Calculated properties

At the r²SCAN+rVV10 with HSE06 band edges level, Al replacing Ti in TiBa₄Sb₄ (space group #137) (in the growth that favours it most) (remark: further charges may be stable) shows a defect formation energy at mid-gap of 0.04 eV. At the r²SCAN+rVV10 with HSE06 band edges level, Tl replacing Pb in alpha-PbO (remark: further charges may be stable) shows a no. of unpaired electrons for defect charge 0 of 1 and a no. of unpaired electrons for defect charge -1 of 0.00. At the r²SCAN with HSE06 band edges level, a Be monovacancy in BeAg₂GeS₄ (space group #82) (remark: further charges may be stable) shows a no. of unpaired electrons for defect charge +2 of 0.00, a no. of unpaired electrons for defect charge +1 of 1, a no. of unpaired electrons for defect charge -1 of 1 and a no. of unpaired electrons for defect charge -2 of 0.00. According to r²SCAN with HSE06 band edges, Sn vacancy in half-Heusler ScAuSn (space group F-43m) (in the growth that favours it most) has a formation energy at the VBM for charge state -4 of 4.59 eV.